Calculated properties

Formula, Symmetry, Method, Remark, Result
RbBaHgBi, F-43m, GGA-PBEsol, doubtful, mean electronic relative permittivity 19.68; long-wavelength refractive index (mean over directions) 4.437
K4Li3AgSe4, I-42m, GGA-PBEsol, -, mean electronic relative permittivity 4.635; long-wavelength refractive index (mean over directions) 2.153
Mg2BeCd3Te6, P3m1, GGA-PBEsol, doubtful, mean electronic relative permittivity 7.452; long-wavelength refractive index (mean over directions) 2.730
MgBeZn2Te4, Pm, GGA-PBEsol, -, mean electronic relative permittivity 7.734; long-wavelength refractive index (mean over directions) 2.781
ZrMoWO8, Cm, GGA-PBEsol, -, mean electronic relative permittivity 4.088; onset of strong absorption (10 per μm) 3.304 eV; reflectance at 589 nm 16.01 %; refractive index at 589 nm 2.334; extinction coefficient at 589 nm 0.000; refractive index at 193 nm 2.007
Te4AsP3S2, Cm, r2SCAN+D3(BJ), doubtful, mean electronic relative permittivity 19.14; long-wavelength refractive index (mean over directions) 4.375
CaMgSn2P4O16, C2/m, AK13, -, mean electronic relative permittivity 2.692; long-wavelength refractive index (mean over directions) 1.641
Cs2SnBr3ClI2, Fmm2, GGA-PBEsol, doubtful, mean electronic relative permittivity 4.008; long-wavelength refractive index (mean over directions) 2.002
RbCdInCl6, P312, N12, -, mean electronic relative permittivity 2.659; long-wavelength refractive index (mean over directions) 1.631; birefringence (extraordinary less ordinary index) -0.120
Li3Al2GaO6, Cm, r2SCAN+D3(BJ), -, mean electronic relative permittivity 3.026; long-wavelength refractive index (mean over directions) 1.740
Li2TeF6, P-31m, LDA, -, mean electronic relative permittivity 2.747; long-wavelength refractive index (mean over directions) 1.657; birefringence (extraordinary less ordinary index) 0.004
LiSrMgSiN3, C2/m, GGA-PBEsol, -, mean electronic relative permittivity 4.927; long-wavelength refractive index (mean over directions) 2.220